[DFT (PBE)] hcp Cd in P63/mmc, Mg substituting for Cd, under +2% of biaxial strain in the (0001) plane, 1 in 36: lattice constant a = 3.096 Å, lattice constant c = 5.208 Å, mean distance from the doped site to its 12 nearest neighbours = 3.110 Å, change in volume per atom = -0.297 %
[DFT (PBE)] LuTiO3Cl in #12: calculated smallest direct gap = 3.137 eV